Computed values

Within r2SCAN+rVV10, Y₃LaS₆ [P2₁/m, monoclinic] is found to have a mean atomic volume of 23.9 Å³ per atom.
Within r2SCAN+rVV10, MnPrCsTe₃ [Cmcm, orthorhombic] is found to have a B_0 of 20 GPa.
Within r²SCAN, AgNd₃GeSe₇ [P6₃, hexagonal] (remark: 4f moments left out) is found to have a total magnetic moment per atom of 0.00 μ_B/atom.
Within r²SCAN, Cr₃RbS₅ [C2/m, monoclinic] is found to have a ρ_calc of 3.78 g/cm3, an E_hull (compound itself excluded from the hull) of -14 meV atom⁻¹ and a cohesive energy of 4.07 eV atom⁻¹.
InS [P6₃/mmc, hexagonal] was studied in r²SCAN, where its electronic contribution to the dielectric constant from r2SCAN equals 6.16.
Within r2SCAN+rVV10, the (112̄0) surface plane of HgMgSeS [P3m1, trigonal] is found to have a surface energy of 0.42 J m-2.
Within r²SCAN, YZrPt6 [P4/mmm] is found to have a formation enthalpy of -1.11 eV atom⁻¹.
Within r2SCAN, with independent particles, Mn₆ZrSi₆ [P6/mmm, hexagonal] (gap: HSE06) is found to have a film thickness required to reach an optical density of 3 at 193 nm of 39 nm, a film refractive index at 193 nm of 2.15 and a thin-film extinction coefficient (k) at λ = 193 nm of 2.64.
Within r²SCAN, OsGe₂ [C2/m, monoclinic] is found to have a total magnetic moment per atom of 0.00 μ_B/atom.
Within r2SCAN+U, Mn2SnO4 [P4322] is found to have a calculated band gap of 0.92 eV.
HfScSb [P4/nmm, tetragonal] was studied in r²SCAN, where its B_0 equals 94 GPa.
The (011) surface plane of Mn₂BaO₄ [Pbcn, orthorhombic] was studied in r²SCAN, where its E_vac − E_VBM equals 4.57 eV.
GaGeO₃ [P3̄1m, trigonal] was studied in HSE, where its κ_L along the highest-κ_L direction (BTE, HSE06, 300 K) equals 28.71 W/mK.
Within r²SCAN, AcCuOS [P4/nmm] is found to have a total magnetic moment per atom of 0.00 μ_B/atom.
Within r²SCAN, TlZr₂C MAX phase is found to have a total magnetic moment per atom of 0.00 μ_B/atom.
Within Boltzmann equation in r2SCAN+U, Cu₅SnO₁₀B₂ [P2₁/c, monoclinic] is found to have a proportion of κ_lat due to intermode phonon tunnelling at 300 K (Boltzmann transport, r²SCAN+U) of 16.21 % and a mean relative phonon linewidth at 300 K (BTE, r2SCAN+U) of 1.72 %.